Within rigid-ion Morse (force field), ZnSiO3 in R32 (+2% biaxial strain in the (0001) plane) is found to have an energy relative to the unstrained cell of 10.15 meV/atom and a mean in-plane stress, positive in tension of 8.722 GPa.
Within PBE, ordered MnZr₀.₅Ti₀.₅O₃ in R3 ((0001) plane strained biaxially by -1.5%) (remark: doubtful: it includes the strain energy of another functional's geometry) is found to have an energy relative to the unstrained cell of 24.42 meV/atom.
SrPbCl4 in R-3m (+1.5% uniaxial strain along [11-20]) was studied in PET-MAD-S 1.6 (machine-learned potential), where its energy relative to the unstrained cell equals 0.614 meV/atom and its uniaxial stress, positive in tension equals 0.451 GPa.
Within SevenNet-0 (machine-learned potential), BaGdSi4 in Immm (+2% biaxial strain in the (010) plane, other dimensions held) (remark: doubtful: it relaxed to a cell whose proportions differ from the given one's by over 8%) is found to have an energy relative to the unstrained cell of 7.359 meV/atom and a mean in-plane stress, positive in tension of 2.490 GPa.
Within PET-OMat-S+D3(BJ) (machine-learned potential), K2NiAs2 in Cmcm (-1.2% biaxial strain in the (100) plane) is found to have an energy relative to the unstrained cell of 1.445 meV/atom and a mean in-plane stress, positive in tension of -0.800 GPa.
Within LDA, BiSbTe3 in R3m (+6.75% shear strain between [11-20] and [1-100]) is found to have an energy relative to the unstrained cell of 14.70 meV/atom and a shear stress of 2.168 GPa.
TaNb3C2N2 in Pmm2 (-2.25% biaxial strain in the (100) plane, other dimensions held) was studied in MACE-MPA-0 (machine-learned potential), where its energy relative to the unstrained cell equals 27.50 meV/atom and its mean in-plane stress, positive in tension equals -18.61 GPa.
Si2GeO6 in C222 (-2.4% biaxial strain in the (001) plane, other dimensions held) was studied in rigid-ion Morse (force field), where its energy relative to the unstrained cell equals 14.75 meV/atom and its mean in-plane stress, positive in tension equals -6.867 GPa.
AgGaSeS in I212121 (-1% biaxial strain in the (001) plane) was studied in PET-MAD-S 1.6 (machine-learned potential), where its energy relative to the unstrained cell equals 0.787 meV/atom and its mean in-plane stress, positive in tension equals -0.552 GPa.
Within PET-MAD-S 1.6+D3(BJ) (machine-learned potential), CdAs₂O₆ in P3̄1m ((0001) plane strained biaxially by -1.5%) is found to have an energy relative to the unstrained cell of 6.910 meV/atom and a mean in-plane stress, positive in tension of -6.883 GPa.
CuGa5Se8 in P-42m (-2.4% uniaxial strain along [110]) was studied in PET-MAD-S 1.6 (machine-learned potential), where its energy relative to the unstrained cell equals 3.838 meV/atom and its uniaxial stress, positive in tension equals -2.134 GPa.
Within PET-OMat-S (machine-learned potential), cation-ordered wurtzite WZn₃N₄ ((100) plane strained biaxially by -1.2%) is found to have an energy relative to the unstrained cell of 2.734 meV/atom and a mean in-plane stress, positive in tension of -2.860 GPa.
ZrTiO4 in Cmmm (-2.4% biaxial strain in the (100) plane) was studied in optB88-vdW, where its energy relative to the unstrained cell equals 22.90 meV/atom and its mean in-plane stress, positive in tension equals -13.61 GPa.
Within PET-OMAD-S (machine-learned potential), Al₂Co₂Ti in I4mm (+1% [100] uniaxial strain) is found to have an energy relative to the unstrained cell of 0.724 meV/atom and a uniaxial stress, positive in tension of 1.807 GPa.
Within PBE, ordered In₀.₅Al₁.₅O₃ in R3 (+1.5% (101̄0) biaxial strain, out-of-plane dimension fixed) is found to have an energy relative to the unstrained cell of 5.662 meV/atom and a mean in-plane stress, positive in tension of 6.469 GPa.
ordered Hf₀.₅Zr₀.₅O₂ in Pc (-1.5% (001) biaxial strain, out-of-plane dimension fixed) was studied in PET-OMAD-S+D3(BJ) (machine-learned potential), where its energy relative to the unstrained cell equals 8.819 meV/atom and its mean in-plane stress, positive in tension equals -9.001 GPa.
Within GFN1-xTB (tight binding), fluorite-type CoSi₂ in Fm3̄m (+2% (001) biaxial strain, out-of-plane dimension fixed) is found to have an energy relative to the unstrained cell of 11.87 meV/atom and a mean in-plane stress, positive in tension of 6.475 GPa.
Within Tersoff (force field), wurtzite SiGe in P63mc (-2.4% biaxial strain in the (0001) plane) is found to have an energy relative to the unstrained cell of 15.70 meV/atom and a mean in-plane stress, positive in tension of -5.123 GPa.
rhombohedral double perovskite IrLaBa₂O₆ ((0001) plane strained biaxially by +2.4%) was studied in PET-OMat-S (machine-learned potential), where its energy relative to the unstrained cell equals 9.919 meV/atom and its mean in-plane stress, positive in tension equals 4.063 GPa.
Within PBEsol, ordered Ga₁.₅Al₀.₅O₃ in Cm (uniaxial ε_[100] = +3.6%, ε_⊥ = 0) is found to have an energy relative to the unstrained cell of 8.867 meV/atom and a uniaxial stress, positive in tension of 7.987 GPa.
Within LDA, SnPb₄Se₄Te in R3m ((0001) plane strained biaxially by -0.75%) is found to have an energy relative to the unstrained cell of 0.750 meV/atom and a mean in-plane stress, positive in tension of -0.575 GPa.
Bi5SbTe6 in P3m1 (-0.75% biaxial strain in the (0001) plane) was studied in PBE+D3(BJ), where its energy relative to the unstrained cell equals 0.838 meV/atom and its mean in-plane stress, positive in tension equals -0.519 GPa.
Within PET-OMat-S (machine-learned potential), ordered Ta₀.₅Nb₀.₅Co₂ in P6̄m2 (+2% (0001) biaxial strain, out-of-plane dimension fixed) is found to have an energy relative to the unstrained cell of 14.95 meV/atom and a mean in-plane stress, positive in tension of 9.065 GPa.
AgRuO₃ in Fd3̄m (+1.5% [111] uniaxial strain) was studied in PET-OMAD-S (machine-learned potential), where its energy relative to the unstrained cell equals 1.624 meV/atom and its uniaxial stress, positive in tension equals 2.800 GPa.